First-principles data

| formula | system | functional | remark | initial-state O 1s binding-energy shift (relative to its element's mean in the defect-free film) [eV] | initial-state O 1s binding-energy shift (relative to the same atom without the defect) [eV] |
|---|---|---|---|---|---|
| amorphous InGaZnO4 (cooled at 270 K/ps) | O atom (bonded to 2 In and 1 Zn; 2.42 Å from the defect) at an O vacancy (charge +2; the missing O was bonded to 3 In; nearest metals In at 2.3 Å, In at 2.5 Å, In at 2.7 Å, In at 3.2 Å and Ga at 3.5 Å) | r2SCAN | not checked against measurements; a learned potential made the glass; without the cell's charged background, about 0.2 eV higher per unit of positive charge; with the core hole its sign may differ | -0.10 | 0.40 |